When the initial uptake of tetrakis(tert-butoxo)hafnium with no inhibitor on bare copper (Cu(111)) versus amorphous Si3N4 with F at 4.3 and NH at 4.3 per nm² (precursor partial pressure 10 Pa) is calculated with transition-state theory on r2SCAN+rVV10 (no better than guessing on published processes) (remark: this method missed its lab check on sticking probabilities; first steps on ideal surfaces, not a film's selectivity; one patch of a glass that a learned potential made; the limits are for a further step that takes 1 s or no time; the slab has a lower form; this approach missed its lab check on selectivity), the lower limit of log10 of the uptake rate on Cu(111) over that on fluorinated Si3N4 (350 °C) is 0.8 and the upper limit of log10 of the uptake rate on Cu(111) over that on fluorinated Si3N4 (350 °C) is 4.5.